crystal  system  functional  remark  result
4-layer stack of BN in Ab Ba Ab Ba stacking  sites labeled bottom to top, uppercase for anions and lowercase for cations  rev-vdW-DF2 with spin-orbit coupling  not checked against measurements  projected weight of the lowest-energy conduction band state on layer 1 from the bottom 12 %; projected weight of the lowest-energy conduction band state on layer 2 from the bottom 38 %; projected weight of the lowest-energy conduction band state on layer 3 from the bottom 38 %; projected weight of the lowest-energy conduction band state on layer 4 from the bottom 12 %
Ge:In (Fd-3m, [In] = 3.4×10²⁰ cm⁻³, 0.781% of Ge sites)  periodic charge-neutral doping, pristine r2SCAN lattice constants, SOC not included, using the L-valley conduction band edge  TASK on r2SCAN geometries  not checked against measurements  rigid-band E$_{V}$ − E$_{F}$ of the undoped host at the same hole density 0.235 eV; DOS at the Fermi level in the rigid-band approximation (undoped host, same hole density) 2.3e+21 per eV per cm³
iPrNH2 adsorbed on bare Cu(111)  adsorbed without dissociation, 1.14/nm²  rev-vdW-DF2  the same calculation in r2SCAN+rVV10 missed its lab check  adsorption energy (negative if bound) -0.90 eV
4H-carborundum  carbon-magnesium pair (C$_{\mathrm{Si}}$–Mg$_{\mathrm{Si}}$), 4H polytype, charge 0, C1 but nearly Cs symmetry, local vibrational mode: the 4th highest of 4, mostly of atoms other than the defect's C, in a phonon gap  DFT (r2SCAN)  the ground state's spin is unsure  proportion of the vibrational mode's kinetic energy localised on one carbon atom 1.42 Å from the defect's carbon 0.33; fraction of the mode's kinetic energy on one C atom 1.56 Å from the defect C (larger fraction of 2 such atoms) 0.10; fraction of the mode's kinetic energy on a nearby C atom 0.09; mode KE fraction on a C neighbor at 1.56 Å from the defect C (lower value of 2 such neighbors) 0.07; mode kinetic energy fraction on the defect C 0.06